DFT results

otherwise H-covered InN(0001)-2×2 with N adatoms, reaction SiH3* + H* → SiH4(g) (recombinative desorption) at an adatom and the nearest rest atom (N-SiH3 and In-H), 1.30 nm² cell | RPBE//r2SCAN+rVV10 (remark: r2SCAN+rVV10 missed its lab check on barriers; a structure isn't fully relaxed; the reference surface relaxed to a lower form) | overall barrier (largest rise from any state to a later one, desorption included) 2.47 eV
slab of Pca2_1 Hf0.5Zr0.5O2(111) in contact on both sides with the (111) surface of short-circuited platinum electrodes, 6 cation planes thick, ordered alloy, fcc Pt strained to fit the film, abrupt single-domain model, polarization counted from cubic fluorite, with 1/2 O removed and 1/2 N added for each outermost cation at its top interface, polarized toward the top interface | r2SCAN+rVV10 (remark: not checked against measurements; an electrode reconstructed; an electrode reconstructed in the reference capacitor) | shift of the top interface's electron barrier from the stoichiometric interface's -0.23 eV
NiSi2 in Fm-3m, interstitial W | r2SCAN | Bader charge of W 0.13 e | magnetic moment of W 0 μB | relaxation volume 14.8 Å³ | shortest W-Si distance 2.49 Å | shortest W-Ni distance 2.77 Å
yttrium-doped cubic SrTiO3 (space group Pm-3m), 12.5% Sr-site substitution, 2.1×10²¹ cm⁻³, neutral dopants in a periodic supercell, undoped r2SCAN lattice parameters, without SOC | TASK on r2SCAN geometries (remark: not checked against measurements; forms that distort the whole host were lower) | band velocity relative to the undoped band's (corrected for the array's band folding, at the Fermi surface) 0.96 | spectral weight kept by the unfolded band (at the Fermi surface) 99 % | share of the band on Y (at the Fermi surface) 0.4 % | share of the band on the replaced atom before doping (at the Fermi surface) 0.1 %
amorphous In-Zn oxide (In:Zn = 1:5), Zn atom (bonded to 4 O; 3.84 Å from the defect) at interstitial H (charge -1; as a hydroxyl; nearest metals Zn at 2.4 Å, Zn at 2.6 Å, Zn at 2.7 Å, Zn at 2.9 Å and Zn at 3.0 Å) | r2SCAN (remark: not checked against measurements; a learned potential made the glass; it may ionize in a larger cell; metals trap two of the electrons, and in HSE06 such forms are almost never as stable as charge +1; without the cell's charged background, about 0.2 eV higher per unit of positive charge; with the core hole its sign may differ) | initial-state Zn 1s binding-energy shift (relative to its element's mean in the defect-free film) -0.27 eV | initial-state Zn 1s binding-energy shift (relative to the same atom without the defect) -0.10 eV
gas-phase protolysis Pt(MeCp)(CH3)(NH2)2 + NH3 → Pt(MeCp)(NH2)3 + CH4 | ωB97X-D3(BJ) | Pt-C distance (reacting bond in the first reactant) 2.04 Å | Pt-C Mayer bond order (reacting bond in the first reactant) 0.93 | Hirshfeld charge on the Pt in the first reactant 0.56 e | H-N distance (reacting bond in the second reactant) 1.01 Å | H-N Mayer bond order (reacting bond in the second reactant) 1.00
amorphous ternary oxide containing indium and gallium in a mole ratio of 2 to 1, O atom (bonded to 4 In; 3.66 Å from the defect) at interstitial H (charge -1; as a hydroxyl; nearest metals Ga at 2.5 Å, In at 2.7 Å, In at 2.8 Å, In at 3.0 Å and In at 3.1 Å) | LAK on r2SCAN geometries (remark: such values missed their lab check; a learned potential made the glass; it may ionize in a larger cell; metals trap two of the electrons, and in HSE06 such forms are almost never as stable as charge +1; includes a lasting rearrangement of the glass) | quadrupole coupling C_Q of ¹⁷O 1.65 MHz
O_i defect in amorphous In-Ga-Zn oxide, cation ratio In:Ga:Zn = 1:2:1, site average | HISS + transition-state theory with r2SCAN prefactors (remark: a learned potential made the glass; not checked against measurements; it may sooner change its charge at most sites; a lower hop is often missed) | log10 of the lowest-barrier hop's rate per second (charge 0, the O-O bond passes to another pair of O, at 100 °C) -12.6 | log10 of the lowest-barrier hop's rate per second (charge 0, the O-O bond passes to another pair of O, at 250 °C) -5.2 | log10 of the lowest-barrier hop's rate per second (charge 0, the O-O bond passes to another pair of O, at 400 °C) -1.2
oxygen vacancy with 2 incorporated fluorine atoms near the interface of amorphous ZrO2 on amorphous SiO2, 1.2 Å into the a-ZrO2 from interface 1 | r2SCAN (remark: one site in one model; shallow levels aren't counted) | stable charge across the gap of amorphous ZrO2 0.00 e
C on Si's site with added H near the interface of pseudomorphic Si0.75Ge0.25 on Si(001), 3.4 Å into the Si from interface 1 | r2SCAN (remark: one site in one model; not checked against measurements) | passivation reaction energy (negative if exothermic) exchanging atoms with H2 molecules (Fermi level at mid-gap of Si0.75Ge0.25) 0.57 eV
bare tetragonal SrTiO3(001), TiO2-ended, ordered monolayer of the alcohol C4H10O (R-OH → RO* + H*, R = butyl, H* on a surface anion), 3.3 molecules per nm², 1 per cell | rev-vdW-DF2 (remark: this kind of calculation missed its lab check; such changes were mostly too negative) | change in work function on coating (the step in the vacuum level, with no band bending) -0.70 eV
interstitial H near the interfaces of the Si(001)/SiO2/Hf0.5Zr0.5O2 stack, 1.7 Å deep in amorphous SiO2, measured from interface 2, its first interface with Hf0.5Zr0.5O2, bonded to 1 O when charged +1, to 2 Hf when charged -1 | HSE06 (remark: one site in one model; its depth differs with its charge; this method missed its lab check) | transition level above valence band of Si (+1/-1) 0.54 eV | transition level below conduction band of Si (+1/-1) 0.59 eV | transition level above valence band of amorphous SiO2 (+1/-1) 4.14 eV | transition level below conduction band of amorphous SiO2 (+1/-1) 3.33 eV | transition level above valence band of amorphous Hf0.5Zr0.5O2 (+1/-1) 3.64 eV | transition level below conduction band of amorphous Hf0.5Zr0.5O2 (+1/-1) 1.67 eV